Simulation summary

Mg3ZnO4 (P-43m), Li-for-Zn substitution, growth conditions most conducive to defect formation | r²SCAN with HSE06 band edges (remark: further charges may be stable) | defect formation enthalpy with the Fermi energy at midgap 1.13 eV
RbIO4 (I41/a), F-for-O substitution | r²SCAN with HSE06 band edges | FWHM at 300 K of the luminescence from hole capture by a centre of charge 0 0.71 eV
beta-Ca2SiO4 (P21/c), La-for-Ca substitution, site 4e, (x, y, z) = (0.02, 0.0, 0.3), μ limit with the lowest defect E_form | r²SCAN with HSE06 band edges (remark: further charges may be stable) | formation energy E_f of the defect with charge +1 for a Fermi level at the top of the valence band -3.77 eV
ZnO, S-for-O substitution paired with a Na-for-Zn substitution | r2SCAN | transition level (+3/+1) above E_v -0.18 eV | transition level (+1/-1) above E_v -0.04 eV